DFT results

With r2SCAN+rVV10, we obtain for SnGaCu in #216 a density of states N(E) averaged over approximately EF ± 0.2 eV of 0.327 states/eV per atom, a mean magnitude of the group velocity on the Fermi surface of 11.85 10⁵ m/s, a polarization-averaged intraband plasma energy of 8.149 eV and a direction-averaged ρλ of 9.371 10⁻¹⁶ Ω m².
With MGGAC, we obtain for CeTeH in P63/mmc a density of states N(E) averaged over approximately EF ± 0.2 eV of 1.899 states/eV per atom, a near-EF spin polarization of 100 % and a highest spin moment of any atom of 1.008 μ_B.